First-principles data

HSE06 ΔSCF on r²SCAN geometries gives Ag_Zn–Li_i in ZnO (charge 0, atom: Li with 3 O at 1.84 to 1.98 Å, 5 Zn at 2.42 to 2.64 Å and 1 Ag at 2.51 Å, part of the defect) (remark: such values missed their lab check, which had only other elements) a Li 1s BE shift referenced to the lithium-on-zinc defect with charge -1 of 1.82 eV.
PBEsol ΔSCF on r²SCAN geometries predicts that C_O–Li_i in alpha-quartz SiO2 in P3221 (charge -1, atom: Li with 4 O at 1.76 to 2.19 Å, part of the defect) (remark: such values missed their lab check, which had only other elements) has a Li 1s core-level binding energy shift relative to interstitial Li in charge state +1 of -2.86 eV.
HSE06 ΔSCF on r²SCAN geometries gives In_Ge–Li_i in Ge (at the measured lattice, charge 0, atom: Li with 9 Ge at 2.57 to 2.87 Å and 1 In at 2.59 Å, part of the defect) (remark: such values missed their lab check, which had only other elements; one k-point can split like atoms by about 0.3 eV) a Li 1s core-level binding energy shift relative to interstitial Li in charge state +1 of -0.35 eV.
PBEsol ΔSCF on r²SCAN geometries predicts that F_N–Li_Ga in GaN (charge 0, atom: Li with 3 N at 1.96 to 1.98 Å and 1 F at 2.23 Å, part of the defect) (remark: such values missed their lab check, which had only other elements) has a Li 1s BE shift referenced to the lithium-on-gallium defect with charge -2 of 1.41 eV.